Calculated properties

WC gives Pb substituting for Cr in CdCr2Se4 (space group I41/amd) (1 in 8) a net magnetic moment of the simulation cell (spin only) of 20 μB and a largest single-site spin moment (m$_{max}$) of 2.829 μB.
In the lab, Mn (A12, I-43m) shows a transverse speed of sound of 3280 m/s. In the lab, Mn (I-43m) shows a longitudinal speed of sound of 5.56 km/s (298 K). In the lab, Mn (cubic) shows a Debye temperature of 400 K. PET-OMat-S (machine-learned potential) predicts that Mn (elemental manganese) (space group Fm-3m) has a polycrystalline longitudinal sound velocity of 4.367 km s⁻¹, an aggregate shear-wave velocity V$_{S}$ of 2.720 km s⁻¹ and a Debye temperature from elastic constants of 399.1 K.